| Crystal | Case | Method | Remark | Result |
|---|---|---|---|---|
| rearranged form of bare monoclinic HfO2(001), then modified (added HCl: 0.9 per nm²) | recoil ejection of Cl from the surface, PKA: Cl with 2 Cl–Hf bonds to the surface, depth from topmost atom: 0.86 Å, E<sub>PKA</sub> = 6.909 eV, direction: outward normal, cell: 1.06 nm², temperature: 0 K, one trajectory | r²SCAN molecular dynamics | the fragment may still share charge with the slab where its flight was stopped | perpendicular kinetic energy E<sub>⊥</sub> of Cl at 8.71 fs 6.46 eV; perpendicular kinetic energy E<sub>⊥</sub> of Cl at 17.71 fs 5.56 eV; perpendicular kinetic energy E<sub>⊥</sub> of Cl at 26.71 fs 4.66 eV; perpendicular kinetic energy E<sub>⊥</sub> of Cl at 37.21 fs 3.76 eV; perpendicular kinetic energy E<sub>⊥</sub> of Cl at 49.21 fs 2.97 eV; perpendicular kinetic energy E<sub>⊥</sub> of Cl at 62.71 fs 2.34 eV |
| initially bare Ge(100), with buckled dimers (p(2×2)), then modified (added Cl: 6.3 per nm²) | recoil ejection of Cl from the surface, kick along the outward normal to the Cl atom, which has 1 Cl-Ge bond to the surface and is outermost, 1.28 nm² cell at 0 K, one trajectory after a recoil of 4.026 eV | r²SCAN molecular dynamics | - | perpendicular kinetic energy E<sub>⊥</sub> of Cl at 13.21 fs 2.97 eV; perpendicular kinetic energy E<sub>⊥</sub> of Cl at 25.29 fs 1.97 eV; perpendicular kinetic energy E<sub>⊥</sub> of Cl at 43.78 fs 1.06 eV; perpendicular kinetic energy E<sub>⊥</sub> of Cl at 68.38 fs 0.59 eV; perpendicular kinetic energy E<sub>⊥</sub> of Cl at 99.64 fs 0.37 eV |